Simulation summary

C on S's site in free-standing monolayer WS2 (2H) under 2% biaxial compression was studied in HSE (remark: not checked against measurements), where its formation energy when neutral (from graphite and α-S) equals 3.97 eV.

Within optB88-vdW//rev-vdW-DF2, Si2H6 on dmap-precovered Ni/Si-terminated NiSi(111) (1.9 dmap/nm²) (1.54 nm² cell, dmap: 1-dimethylamino-2-propoxide) (remark: the same calculation in rev-vdW-DF2 missed its lab check on clean surfaces; an adsorbed state may be short-lived; the layer has a lower arrangement that the search missed) is found to have a chemisorption or physisorption energy (negative if bound) of -0.40 eV.

BP (F-43m) with Te on 3.12% of the P sites (1.3×10²¹ cm⁻³) (periodic array of neutral dopants, at the undoped r2SCAN lattice) was studied in r²SCAN (remark: the same calculation in HSE06 missed its lab check), where its change in the electron optical mass on including SOC (rigid bands of the undoped host filled with as many electrons) equals 0.0 %.

Within HSE, interstitial fluorine in amorphous indium gallium zinc oxide (In:Ga:Zn = 2:2:1) (site where it relaxes to a fluoride ion in the -1 charge state, d(F–Zn) = 2.00 Å, d(F–In) = 2.23, 2.30 Å, EF = EC, μ_F = ½E(F2)) (remark: a learned potential made the glass; not checked against measurements; one site in one model) is found to have an energy required to form the defect in charge state -1 of -3.85 eV.